We ran r2SCAN + T-matrix on a Cr substitutional on C in 4H-carborundum (4H structure, k-site C replaced by Cr, charge-neutral, spin state 2S = 2, relaxed to an off-site interstitial-plus-vacancy-type configuration) (remark: not checked against measurements; leaves out scattering by the defect's spin or reorientation) and found that its lowest resonant phonon-scattering frequency, sharp or broad, from the scattering phase shifts is 5.6 THz.

When the reaction Si-H* + Si2Cl6 → Si-Si(SiCl3)Cl2* + HCl (ligand exchange on a hydrogen-ended surface; SiCl3 = trichlorosilyl) on Si0.5Ge0.5(100)-(2×1), with one H on each dimer atom (1.22 nm² cell) is calculated with transition-state theory on r2SCAN+rVV10 (remark: not checked against measurements; one random arrangement of the alloy), the log10(rate/s⁻¹) per free site from the gas at 1 Torr, 100 °C is -17.8, the log10(rate/s⁻¹) per free site from the gas at 1 Torr, 200 °C is -13.9, the log10(rate/s⁻¹) per free site from the gas at 1 Torr, 300 °C is -11.3, the log10(rate/s⁻¹) per free site from the gas at 1 Torr, 400 °C is -9.4, the log k (base 10, s⁻¹) referenced to the adsorbed state, T = 100 °C is -11.0 and the log k (base 10, s⁻¹) referenced to the adsorbed state, T = 200 °C is -5.9.

When Si2H6* dissociating to SiH3SiH2* + H* on Rh(111) at 2.5 Me-amd/nm² (1.57 nm² cell, Me-amd: N,N'-dimethylacetamidinate) is calculated with harmonic transition-state theory on optB88-vdW//rev-vdW-DF2 (remark: the same calculation in rev-vdW-DF2 missed its lab check on clean surfaces' barriers; an adsorbate has partly split; the saddle has no imaginary mode on a rigid slab; the saddle is mainly another motion than the bond's breaking; further bonds break past the saddle), the common logarithm of the rate constant of the back reaction in s⁻¹ per site, at 300 °C and unit coverages is -21.3.

We ran RPBE ΔSCF on r2SCAN+rVV10 geometries on a Sc atom (bonded to H and 11 C, and to Cu of the surface) of intact adsorbed ScCp3 on clean Cu(111) surface (adsorbed at a surface density of 1.14 × 10¹⁴ per cm²) (remark: its lab check passed, but had no case like this; partly dissociated, with a bond stretched by over 18%; its calibration, in a metal, may not carry over; less sure for a transition metal in a compound) and found that its Sc 2p3/2 binding energy (referenced to the Fermi level, calibrated to one measured line) is 399.41 eV.